Computed values

B6 Ba1 Ir12 (space group R-3m)
functional: r²SCAN
interband ε2 (3 eV): 17
interband ε2 (5 eV): 8.8